Computed values

Q: What does r2SCAN give for neutral antisite tin on the platinum sublattice (site 2 of 3) in Ca₂MgPt₄Sn₃ (P4̄m2, No. 115) (simulation box of 30 atoms)?
A: The near-Fermi-level density of states (DOS, window half-width ≈ 0.4 eV) is 0.433 states/eV per atom.

Q: What does PBEsol give for a lithium substitutional on gallium in BaZnGa (P6̄m2, No. 187) (1-in-8 replacement)?
A: The near-Fermi-level density of states (DOS, window half-width ≈ 0.4 eV) is 0.853 states/eV per atom.

Q: What does r2SCAN give for a germanium substitutional on arsenic (site 2 of 2) in Cs₂Mo₃As₃ (P6̄m2, No. 187) (1-in-12 replacement)?
A: The near-Fermi-level density of states (DOS, window half-width ≈ 0.4 eV) is 0.516 states/eV per atom.

Task: estimate the optB88-vdW result for a neutral missing germanium atom (next to 4 Ge) in Ge₇C (P4̄3m, No. 215) (simulation box of 32 atoms).
Answer: near-Fermi-level density of states (DOS, window half-width ≈ 0.4 eV) 0.263 states/eV per atom

Q: What does HSE06 give for MgZr₂N₃ (Pnma, No. 62)?
A: The near-Fermi-level density of states (DOS, window half-width ≈ 0.4 eV) is 0.145 states/eV per atom.

Task: estimate the SCAN+rVV10 result for a neutral missing platinum atom (next to 6 Pt, 5 Rh and 1 Ru) in RuRh₂Pt₆ (C2/m, No. 12) (simulation box of 36 atoms).
Answer: near-Fermi-level density of states (DOS, window half-width ≈ 0.4 eV) 1.329 states/eV per atom

Task: estimate the r2SCAN result for Hf2ZrIrAu2Al3 (Amm2).
Answer: near-Fermi-level density of states (DOS, window half-width ≈ 0.4 eV) 0.484 states/eV per atom

Q: What does PBEsol give for Ni₅Ag₃ (Fmmm, No. 69)?
A: The near-Fermi-level density of states (DOS, window half-width ≈ 0.4 eV) is 1.467 states/eV per atom, the spin polarization near E_F is -47.94 % and the largest on-site spin moment is 0.510 Bohr magnetons.

Q: What does HSE06 give for neutral antisite indium on the barium sublattice in BaInP (P4/nmm, No. 129) (simulation box of 24 atoms) (remark: doubtful: the average over energy may be far from the value at the Fermi level itself, and can even change the other way)?
A: The near-Fermi-level density of states (DOS, window half-width ≈ 0.4 eV) is 0.218 states/eV per atom.

Task: estimate the PBEsol result for C substituting for P (site 1 of 2) in Y5P4Sb (R-3m) (1 in 12).
Answer: near-Fermi-level density of states (DOS, window half-width ≈ 0.4 eV) 0.200 states/eV per atom

Q: What does r2SCAN give for a tin substitutional on silicon (site 3 of 8) in Si₈CGe₇ (Pm, No. 6) (1-in-16 replacement)?
A: The near-Fermi-level density of states (DOS, window half-width ≈ 0.4 eV) is 0.072 states/eV per atom.

Q: What does r2SCAN give for a fluorine substitutional on oxygen in RbYbO₂ (R3̄m, No. 166) (1-in-14 replacement) (remark: doubtful)?
A: The near-Fermi-level density of states (DOS, window half-width ≈ 0.4 eV) is 2.473 states/eV per atom.

Task: estimate the LDA result for Au3Ag7Zn (P3) (remark: doubtful).
Answer: near-Fermi-level density of states (DOS, window half-width ≈ 0.4 eV) 0.244 states/eV per atom

Q: What does rVV10 give for an arsenic substitutional on tellurium (site 1 of 4) in TaMoSe₂Te₂ (P3m1, No. 156) (1-in-12 replacement)?
A: The near-Fermi-level density of states (DOS, window half-width ≈ 0.4 eV) is 0.638 states/eV per atom and the spin polarization near E_F is -1.05 %.

Q: What does HSE06 give for a platinum substitutional on yttrium in CrB-type yttrium monosilicide (12.5% Pt doping)?
A: The near-Fermi-level density of states (DOS, window half-width ≈ 0.4 eV) is 0.389 states/eV per atom.

Q: What does HSE06 give for In3GaPSb3 (R3m)?
A: The near-Fermi-level density of states (DOS, window half-width ≈ 0.4 eV) is 0.036 states/eV per atom.

Q: What does r2SCAN+SOC give for a tungsten substitutional on molybdenum (14-fold site) in Nb₄Mo₃Rh (Pmmm, No. 47) (1-in-12 replacement)?
A: The near-Fermi-level density of states (DOS, window half-width ≈ 0.4 eV) is 0.631 states/eV per atom.

Task: estimate the LDA (VWN) result for a niobium substitutional on iridium in L10 VIr (P4/mmm, No. 123) (1-in-16 replacement).
Answer: near-Fermi-level density of states (DOS, window half-width ≈ 0.4 eV) 0.969 states/eV per atom

Q: What does PBEsol give for URhGa (P-62m)?
A: The near-Fermi-level density of states (DOS, window half-width ≈ 0.4 eV) is 1.677 states/eV per atom, the spin polarization near E_F is 52.97 % and the largest on-site spin moment is 1.511 Bohr magnetons.

Task: estimate the r2SCAN result for a neutral interstitial hydrogen atom in Ag₅Cu₆Al (Cm, No. 8) (simulation box of 36 atoms).
Answer: near-Fermi-level density of states (DOS, window half-width ≈ 0.4 eV) 0.255 states/eV per atom

Q: What does HISS give for Ca2Cu4Si3P (P4mm)?
A: The near-Fermi-level density of states (DOS, window half-width ≈ 0.4 eV) is 0.188 states/eV per atom.

Task: estimate the r2SCAN result for a neutral Nb vacancy (site 1 of 2) in NbC (P63/mmc) (48-atom cell).
Answer: near-Fermi-level density of states (DOS, window half-width ≈ 0.4 eV) 0.327 states/eV per atom

Task: estimate the MGGAC result for a neutral missing platinum atom in Rh₃PtAl₄ (P4/mmm, No. 123) (simulation box of 32 atoms).
Answer: near-Fermi-level density of states (DOS, window half-width ≈ 0.4 eV) 0.293 states/eV per atom

Q: What does HSE06 give for ScPd₃Au₃ (R3̄, No. 148)?
A: The near-Fermi-level density of states (DOS, window half-width ≈ 0.4 eV) is 0.353 states/eV per atom.